Within DFT-HSE06, a half-Heusler ThRhSb(110) slab (t_film = 11.7 Å) is found to have a calculated minimum vertical band gap of 0.575 eV.
A neutral Zn-on-Sc antisite in LaScZn4 (space group F-43m) (24-atom cell) was studied in DFT-HSE06, where its mean density of states in a window of roughly ±0.4 eV centred on E_F equals 0.488 states/eV per atom.
A substitutional Fe impurity at the Al site in AlSb (aluminum antimonide) (1/27 substitution) was studied in DFT-HSE06, where its net magnetic moment of the simulation cell (spin only) equals 5 μ_B and its largest single-site spin moment (m_max) equals 3.823 μ_B.
Within MGGAC, a two-dimensional (2D) nanosheet of HfZrS3Se (space group #12) (2 layers thick) is found to have a calculated E_g of 1.42 eV.